Calculated properties

Compound  System  Functional  Remark  Result
a-In-Ga-O (cation ratio In:Ga = 1:1)  O atom (bonded to 3 In at 2.10 to 2.14 Å), defect-free, quenched sample 7  LAK on r²SCAN geometries  such values missed their lab check; a learned potential made the glass  NQCC C_Q for ¹⁷O 4.89 MHz
a-In-Zn-O (cation ratio In:Zn = 1:3)  O atom (bonded to 1 In and 3 Zn; 2.61 Å from the defect) at interstitial H (charge -1; as H on metal; nearest metals Zn at 1.6 Å, Zn at 2.4 Å, Zn at 2.4 Å, Zn at 2.7 Å and Zn at 3.2 Å)  r²SCAN  such values missed their lab check; a learned potential made the glass; usually not the lowest form at this charge; includes a lasting rearrangement of the glass; the sign means little, as η is near 1  NQCC C_Q for ¹⁷O -1.84 MHz; asymmetry parameter of the nuclear quadrupole interaction 0.92
amorphous In-Ga-Zn oxide (In:Ga:Zn = 3:2:1)  O atom (bonded to 1 In and 2 Ga at 1.81 to 2.27 Å), defect-free, quenched sample 6  r²SCAN with semicore states  such values missed their lab check; a learned potential made the glass  NQCC C_Q for ¹⁷O 4.67 MHz
amorphous Ga-Zn oxide (Ga:Zn = 1:2)  O atom (of a hydroxyl; neighbours Ga at 1.99 Å (which has 3 O), Zn at 2.01 Å (4 O), Zn at 2.08 Å (4 O); H at 1.033 Å; 1.03 Å from the defect) at interstitial H (charge -1; as a hydroxyl; nearest metals Ga at 2.4 Å, Zn at 2.5 Å, Zn at 2.5 Å, Zn at 2.7 Å and Zn at 2.7 Å)  r²SCAN  such values missed their lab check; a learned potential made the glass; metals trap two of the electrons, and in HSE06 such forms are almost never as stable as charge +1; includes a lasting rearrangement of the glass  NQCC C_Q for ¹⁷O 2.73 MHz; asymmetry parameter of the nuclear quadrupole interaction 0.63
Ga2O3 in the amorphous phase  O atom (bonded to 3 Ga; 3.18 Å from the defect) at interstitial H (charge -1; as H on metal; nearest metals Ga at 1.6 Å, Ga at 2.5 Å, Ga at 3.0 Å, Ga at 3.2 Å and Ga at 3.3 Å)  LAK on r²SCAN geometries  such values missed their lab check; a learned potential made the glass; usually not the lowest form at this charge; includes a lasting rearrangement of the glass; the sign means little, as η is near 1  NQCC C_Q for ¹⁷O -4.73 MHz
amorphous indium gallium zinc oxide with an atomic ratio of In:Ga:Zn = 3:1:1  O atom (bonded to 4 In at 2.10 to 2.46 Å), defect-free, quenched sample 6  r²SCAN with semicore states  such values missed their lab check; a learned potential made the glass  NQCC C_Q for ¹⁷O 2.65 MHz
a-Ga-Zn-O (cation ratio Ga:Zn = 2:1)  O atom (bonded to 3 Ga; 3.64 Å from the defect) at interstitial H (charge +1; as a hydroxyl; nearest metals Zn at 2.3 Å, Ga at 2.4 Å, Zn at 2.5 Å, Ga at 2.7 Å and Ga at 3.2 Å)  LAK on r²SCAN geometries  such values missed their lab check; a learned potential made the glass; includes a lasting rearrangement of the glass  NQCC C_Q for ¹⁷O 4.88 MHz
a-In-Ga-O (cation ratio In:Ga = 1:2)  O atom (bonded to 1 In and 3 Ga at 1.89 to 2.45 Å), defect-free, quenched sample 7  r²SCAN with semicore states  such values missed their lab check; a learned potential made the glass  NQCC C_Q for ¹⁷O 3.31 MHz
a-In-Ga-O (cation ratio In:Ga = 1:5)  O atom (bonded to 1 In and 2 Ga; 3.20 Å from the defect) at an O vacancy (charge +2; the missing O was bonded to 1 In and 2 Ga; nearest metals Ga at 1.7 Å, Ga at 2.3 Å, In at 2.5 Å, Ga at 3.0 Å and Ga at 3.2 Å)  LAK on r²SCAN geometries  such values missed their lab check; a learned potential made the glass  NQCC C_Q for ¹⁷O 3.89 MHz
a-InGaZnO4 (cooling rate 3 K/ps)  O atom (bonded to 1 In, 2 Ga and 1 Zn; 3.37 Å from the defect) at an O vacancy with one H 3.6 Å away (charge -1; as H on metal; the missing O was bonded to 2 In and 1 Zn; the metals nearest to the vacant site are Zn at 1.4 Å, Ga at 1.5 Å, In at 2.4 Å, Zn at 2.9 Å and Zn at 3.5 Å)  LAK on r²SCAN geometries  such values missed their lab check; a learned potential made the glass; metals trap two of the electrons, and in HSE06 such forms are almost never as stable as charge +1  NQCC C_Q for ¹⁷O -2.02 MHz
amorphous indium gallium zinc oxide with an atomic ratio of In:Ga:Zn = 5:1:6  O atom (bonded to 3 In and 1 Zn at 2.11 to 2.19 Å), defect-free, quenched sample 5  LAK on r²SCAN geometries  such values missed their lab check; a learned potential made the glass; the sign means little, as η is near 1  NQCC C_Q for ¹⁷O -2.07 MHz
amorphous indium gallium zinc oxide with an atomic ratio of In:Ga:Zn = 1:2:1  O atom (bonded to 2 In, 1 Ga and 1 Zn; to 1 In, 1 Ga and 1 Zn without the defect; 3.73 Å from the defect) at interstitial H (charge -1; as a hydroxyl; nearest metals In at 2.5 Å, Zn at 2.6 Å, In at 2.7 Å, In at 2.7 Å and Zn at 2.8 Å)  LAK on r²SCAN geometries  such values missed their lab check; a learned potential made the glass; it may ionize in a larger cell; metals trap two of the electrons, and in HSE06 such forms are almost never as stable as charge +1; includes a lasting rearrangement of the glass  NQCC C_Q for ¹⁷O 3.48 MHz